Calculated properties

r2SCAN+rVV10 run on otherwise H-covered 4H-SiC(0001) with bilayer steps, reaction H2(g) + Cl* → H* + HCl(g) (exchange with a surface group; the two bonds swap partners) at a surface C atom at a step's edge, a neighbouring C bears H, 2.62 nm² cell (remark: not checked against measurements) finished: binding energy before reaction (negative if bound) = -0.05 eV